Formula & Method & Remark & Result \\
\hline
one adsorbed Cu atom on a (0001)-oriented Ru substrate compressed by 1.5% along both in-plane directions & DFT-PBEsol & not checked against measurements & hopping diffusion barrier E_hop along the lowest-barrier direction 0.116 eV \\
single Cu adatom on Cu(110) with 1.5% in-plane biaxial tension & RPBE & not checked against measurements & hopping diffusion barrier E_hop along the lowest-barrier direction 0.254 eV; hopping diffusion barrier along the second easiest direction 1.032 eV; activation barrier for atomic exchange between the adatom and the surface layer 0.339 eV \\
a single Cu adatom on W(110) under 3% of biaxial tension & DFT-PBEsol & not checked against measurements & hopping diffusion barrier E_hop along the lowest-barrier direction 0.357 eV \\
single Cu adatom on Mo(110) with Sb in a quarter of its top layer & RPBE & not checked against measurements; the added element's arrangement is assumed & hopping diffusion barrier E_hop along the lowest-barrier direction 0.550 eV; activation barrier for atomic exchange between the adatom and the surface layer 0.562 eV \\